Computed values

ordered Ge<sub>0.125</sub>Si<sub>0.875</sub> (Pm), P dopant on a Ge site, 1 out of 4 by PBEsol (remark: doubtful: it includes the strain energy of another functional's geometry) → substitution energy E<sub>sub</sub> 0.17 eV